{"compound": "GaAl4N2As3", "space_group": "R3m", "system": "(11-20) surface, 7.3 Å film", "method": "r²SCAN+rVV10+SOC", "remark": "doubtful: it includes the strain energy of another functional's geometry", "surface energy γ [J m-2]": 0.28}
{"compound": "tetragonal Hf3Si2", "space_group": "P4/mbm, no. 127", "method": "r²SCAN+D3(BJ)", "electronic density of states near the Fermi level (within about 0.4 eV) [states/eV per atom]": 0.612}
{"compound": "rhombohedral Cd2HfSnO6", "space_group": "R3, no. 146", "system": "bismuth-on-tin substitution, 1 in 4", "method": "r2SCAN", "unit-cell parameter a [angstrom]": 5.566, "length of lattice vector c [angstrom]": 14.34, "average nearest-neighbor distance at the 6-coordinate dopant site [angstrom]": 2.205, "relative variation of the volume per atom [%]": 2.041}
{"compound": "orthorhombic BaSn2O3", "space_group": "Pca2_1, no. 29", "method": "r²SCAN0", "calculated widest DOS gap near the Fermi level EF [eV]": 2.884, "calculated HOMO-LUMO gap [eV]": 2.884}
{"compound": "SrZn2", "space_group": "P6/mmm", "system": "Ga substituting for Zn, 1 in 24", "method": "r2SCAN", "substitution energy E_sub [eV]": -0.52}
{"compound": "cubic inverse perovskite Ca3SiO", "system": "tin-on-silicon substitution, 1 in 7", "method": "PBEsol", "calculated HOMO-LUMO gap [eV]": 0.000}
{"compound": "Rb3OI", "space_group": "P63/mmc", "system": "neutral I vacancy, 30-atom cell", "method": "HSE06", "remark": "doubtful: a hybrid seldom loses a moment, so this one has probably kept a false state from its start", "calculated widest DOS gap near the Fermi level EF [eV]": 1.375, "calculated HOMO-LUMO gap [eV]": 0.000, "total spin moment per cell [μ_B]": 0.000, "maximum site-projected spin moment [μ_B]": 0.000}
{"compound": "TaNb5Te8", "space_group": "Pm", "method": "OFR2", "remark": "doubtful: it includes the strain energy of another functional's geometry", "formation enthalpy [eV/atom]": -0.50}
{"compound": "orthorhombic ordered Si4Sn2.5Ge0.5C", "space_group": "Amm2, no. 38", "method": "PET-OMAD-S (machine-learned potential)", "bulk modulus K [GPa]": 75}
{"compound": "cubic Cu3SbSe4", "space_group": "P-43m, no. 215", "method": "HSE06", "electronic density of states near the Fermi level (within about 0.4 eV) [states/eV per atom]": 0.190}
{"compound": "D019 Ti3Sn", "space_group": "P6_3/mmc, no. 194", "system": "platinum-on-tin substitution, 1 in 6", "method": "r²SCAN+D3(BJ)+SOC", "electronic density of states near the Fermi level (within about 0.4 eV) [states/eV per atom]": 1.076}
{"compound": "monoclinic Hf3S2Se2Te2", "space_group": "C2, no. 5", "system": "two-dimensional crystal, 1 layer", "method": "HSE12s", "VBM depth below vacuum [eV]": 5.89}
{"compound": "Hf2Ti2S5Se3", "space_group": "P3m1", "system": "V substituting for Hf (site 1 of 2), 1 in 8", "method": "r²SCAN+D3(BJ)-ATM", "remark": "doubtful: the moment doesn't fit the electron count, so bands are partly filled on this k-mesh", "total spin moment per cell [μ_B]": 1.185, "maximum site-projected spin moment [μ_B]": 1.414}
{"compound": "K2NaSbO4", "space_group": "I-4", "system": "(100) surface, 6.1 Å film", "method": "r2SCAN", "electron affinity (EA) [eV]": 2.61}
{"compound": "monoclinic ordered AgInSe1.5Te0.5", "space_group": "C2, no. 5", "system": "bromine-on-tellurium substitution, 1 in 4", "method": "HSE06", "calculated widest DOS gap near the Fermi level EF [eV]": 0.775, "calculated HOMO-LUMO gap [eV]": 0.000}
{"compound": "orthorhombic ordered CuIn0.25Ga0.25Al0.5S2", "space_group": "Amm2, no. 38", "method": "SevenNet-0 (machine-learned potential)", "mean atomic volume [Å3/atom]": 19.5}
{"compound": "monoclinic ordered TaW0.5Mo0.5N2", "space_group": "P2/m, no. 10", "method": "r2SCAN", "electronic density of states near the Fermi level (within about 0.4 eV) [states/eV per atom]": 0.381}
{"compound": "trigonal Ta2V2CN3", "space_group": "P3m1, no. 156", "system": "neutral antisite carbon on the nitrogen sublattice (site 1 of 3), 32-atom cell", "method": "PBEsol", "electronic density of states near the Fermi level (within about 0.4 eV) [states/eV per atom]": 0.682}
{"compound": "hexagonal Mg3Ir2CuIn3", "space_group": "P-62m, no. 189", "system": "lithium-on-magnesium substitution, 1 in 9", "method": "r2SCAN", "electronic density of states near the Fermi level (within about 0.4 eV) [states/eV per atom]": 0.371}
{"compound": "tetragonal Ti4Pd(0 0 1) slab", "space_group": "I4/mmm, no. 139", "system": "8.5 Å film", "method": "HSE06", "electronic density of states near the Fermi level (within about 0.2 eV) [states/eV per atom]": 0.741}
{"compound": "tetragonal Hf2CN(1 0 0) slab", "space_group": "P4/nmm, no. 129", "system": "4.8 Å film", "method": "r2SCAN", "surface energy γ [J m-2]": 3.66}
{"compound": "triclinic HfSSe", "space_group": "P1, no. 1", "system": "antimony-on-selenium substitution (site 1 of 5), 1 in 10", "method": "r²SCAN+D3(BJ)-ATM", "remark": "doubtful", "total spin moment per cell [μ_B]": 0.333, "maximum site-projected spin moment [μ_B]": 0.107}
{"compound": "Ba2Au5Ga", "system": "thin film exposing the (100) face, about 10 Å thick (on the ordered crystal's own axes), with Ag for the outermost Au", "method": "PBEsol", "work function φ [eV]": 3.60}
{"compound": "hexagonal InGaS3", "space_group": "P6_1, no. 169", "system": "phosphorus-on-sulfur substitution (site 2 of 3), 1 in 18", "method": "PBEsol", "calculated HOMO-LUMO gap [eV]": 0.253}
{"compound": "monoclinic ordered Cs0.5K0.5InI2", "space_group": "P2/m, no. 10", "method": "HSE06", "calculated widest DOS gap near the Fermi level EF [eV]": 3.044, "calculated HOMO-LUMO gap [eV]": 3.044}
{"compound": "tetragonal ordered ZnTe0.25Se0.75", "space_group": "I4mm, no. 107", "method": "rVV10", "reciprocal of the direction-averaged inverse hole effective mass [m_0]": 0.293, "G_VRH [GPa]": 15.52, "VRH Young's modulus [GPa]": 38.82, "highest Γ-point phonon frequency of the simulation cell [cm^-1]": 225.0, "energy of mixing ΔE_mix (reference states: ZnTe and ZnSe, both in space group P4/nmm) [meV/atom]": 5.227, "Voigt-Reuss-Hill Poisson ratio ν_VRH": 0.251}
{"compound": "monoclinic Sc4BiTe2Se", "space_group": "P2/m, no. 10", "system": "iodine-on-selenium substitution, 1 in 4", "method": "rMS-RPBEl", "electronic density of states near the Fermi level (within about 0.4 eV) [states/eV per atom]": 0.550}
{"compound": "trigonal Ba3Ta2TiO9", "space_group": "P-3m1, no. 164", "method": "r2SCAN", "mean atomic volume [Å3/atom]": 13.5}
{"compound": "HfGeSiN4", "space_group": "Cm", "system": "Sn substituting for Hf (6-fold site), 1 in 4", "method": "r2SCAN", "calculated widest DOS gap near the Fermi level EF [eV]": 2.219, "calculated HOMO-LUMO gap [eV]": 2.219}
{"compound": "CuIn2AsS2", "space_group": "I-4m2", "system": "(100) surface, 8.1 Å film", "method": "r²SCAN+D3(BJ)", "electron affinity (EA) [eV]": 4.49}
{"compound": "tetragonal Pd5Cu4(1 1 0) slab", "space_group": "I4/mmm, no. 139", "system": "17.0 Å film", "method": "HSE06", "calculated band gap Eg [eV]": 0.00}
{"compound": "ScZr5N6", "space_group": "C2/m", "system": "C substituting for N (site 1 of 2), 1 in 18", "method": "LDA", "remark": "doubtful: it includes the strain energy of another functional's geometry", "substitution energy E_sub [eV]": 2.52}